Crystal; Space group; Case; Theory; Remark; Result; measured
HfCu2SSe2; C2/m; -; DFT (PBEsol); -; mean electron mass 0.98 m_e; -
HgBeS2(100) slab; Pna21; 6.4 Å film; r2SCAN meta-GGA; -; ionization energy 6.41 eV; -
Y2Fe3Si; P63/mmc; (10-10) surface, 4.4 Å film; HSE06 hybrid DFT; doubtful: it includes the strain energy of another functional's geometry; surface energy 0.99 J/m2; -
MoTiSi; Pnma; Pt substituting for Mo (Pt_Mo), 1 in 8; HSE06 hybrid DFT; -; substitution energy -0.20 eV; -
Mg2Y3Au2AgIn; Amm2; (110) surface, 3.8 Å film; r2SCAN meta-GGA; -; surface energy 1.27 J/m2; -
Hf4SbAs2P; P-6m2; Ga substituting for Sb (Ga_Sb), 1 in 4; OFR2; -; density of states within about 0.4 eV of the Fermi level 0.367 states/eV per atom; -
Ga3Pt2Mg4; -; film, in (100) orientation,, about 14 Å thick (on the ordered crystal's own axes), with Al for the outermost Mg; HSE06 hybrid DFT; -; work function 4.13 eV; -
YGe2NbO6; Amm2; (010) surface, 6.2 Å film; r2SCAN+D3(BJ)-ATM; -; ionization energy 6.47 eV; -
α-ZrBaP2O8; C2/m; -; HSE06 hybrid DFT; -; "computed widest gap near the Fermi level 6.159 eV; computed gap between filled and empty levels 6.159 eV"; -
ZrHfCSb(11-20) slab; P-3m1; 8.5 Å film; DFT (PBEsol); -; density of states within about 0.2 eV of the Fermi level 0.464 states/eV per atom; -
Ga2PdPtTi2; P-6m2; -; PBEsol+SOC; -; density of states within about 0.4 eV of the Fermi level 0.696 states/eV per atom; -
Hf3Ti2Se9Te; P3m1; neutral H interstitial, 45-atom cell, from the pure elements; rVV10; -; defect formation energy 0.78 eV; -
Y2GeCl2; R-3m; sheet, 3 layers; vdW-DF2; -; ionization energy 4.77 eV; -
Al5Ga2Sb7; R3m; Pb substituting for Al (Pb_Al) (site 3 of 5), 6.67% Pb; r2SCAN+rVV10; doubtful; "net spin moment of the cell 0.250 μB; largest spin moment on one atom 0.025 μB"; -
Co3Fe(11-20) slab; R-3m; 3.7 Å film; SevenNet-0 (machine-learned potential); -; surface energy 2.36 J/m2; -
ZrSeS; Imma; -; r2SCAN meta-GGA; -; volume 25.2 Å³/atom; -
Bi2Sn4Cu5Au; P3m1; Ag substituting for Bi (Ag_Bi) (next to 6 Cu), 1 in 6; MACE-MPA-0 (machine-learned potential); -; substitution energy 0.47 eV; -
InZnPS; R3m; Ga substituting for Zn (Ga_Zn), 1 in 7; DFT (PBEsol); -; "net spin moment of the cell 0.926 μB; largest spin moment on one atom 0.197 μB"; -
BaAg2GaSn; P4/nmm; -; r2SCAN meta-GGA; -; energy of formation -0.35 eV/atom; -
BiTl5Te4(110) slab; C2/m; 8.8 Å film; HSE06 hybrid DFT; -; "mean distance to the nearest neighbour 3.082 Å; distance between the film's outermost nuclei 8.144 Å; shortest distance between two atoms 2.875 Å"; -
GeSi8C; Cm; neutral Si-on-Ge antisite (Si_Ge), 60-atom cell, from the pure elements; optPBE-vdW; doubtful: it includes the strain energy of another functional's geometry; defect formation energy -0.14 eV; -
In3PdMg12; P4/mmm; neutral B at an interstitial site (B_i), 32-atom cell, from the pure elements; rMS-RPBEl; doubtful: it includes the strain energy of another functional's geometry; defect formation energy 1.52 eV; -
TiCs2ClBr5(100) slab; I4mm; 7.5 Å film; r2SCAN+SOC; doubtful: it includes the strain energy of another functional's geometry; surface energy 0.10 J/m2; -
MgVO3; Cmcm; -; r2SCAN meta-GGA; -; "computed widest gap near the Fermi level 2.018 eV; computed gap between filled and empty levels 1.810 eV"; -
Ba4P2O(110) slab; Cmce; 9.7 Å film; PET-MAD-S 1.6 (machine-learned potential); -; surface energy 0.62 J/m2; -
VO2; Cmcm; (110) surface, 4.7 Å film; WC; -; "density of states within about 0.2 eV of the Fermi level 0.575 states/eV per atom; spin polarisation near the Fermi level 100 %; largest spin moment on one atom 1.624 μB"; -
AuTlI6(100) slab; C2/m; 14.7 Å film; optB88-vdW; -; computed band gap 0.68 eV; -
L21 AlMn2Ti; -; -; PBEsol+DMFT; -; "largest lasting moment of a d shell in the paramagnet 1.419 μB; largest instantaneous moment of a d shell 2.352 μB"; -
PtIn2; -; (101) film, about 11 Å thick, with Ga for the outermost In; r2SCAN meta-GGA; -; computed band gap 0.00 eV; -
ZnCoRhMn; F-43m; -; HSE06 hybrid DFT; -; computed band gap 0.00 eV; -
Fe6Al2B; P-62m; neutral B-on-Al antisite, 27-atom cell; r2SCAN+rVV10; -; "density of states within about 0.4 eV of the Fermi level 0.472 states/eV per atom; spin polarisation near the Fermi level -49.84 %; net spin moment of the cell 43.72 μB; largest spin moment on one atom 2.720 μB"; -
chalcopyrite cadmium silicon arsenide; I-42d; Ru substituting for Cd (Ru_Cd), 1 in 10; DD-r2SCANH; -; "computed widest gap near the Fermi level 0.739 eV; computed gap between filled and empty levels 0.739 eV; net spin moment of the cell 2 μB; largest spin moment on one atom 1.276 μB"; undoped CdSiAs2 (chalcopyrite, I-42d): band gap 1.55 eV